* ordered Sn₀.₅Si₀.₅O₂ (P2, #3), at 1.5 GPa: HSE06@PBE theoretical lowest direct bandgap 4.037 eV
* ordered Cs₀.₅K₀.₅F (R3̄m, #166), with the lattice vectors of CsAgF₂: LDA effective mass of electrons 0.58 m₀